First-principles data

Within r2SCAN+U, a random alloy of SrV₀.₇₅Nb₀.₂₅O₃ (Pm3̄m, #221) is found to have a mean sizes of spin moments in atomic spheres (V) of 1.04 μB.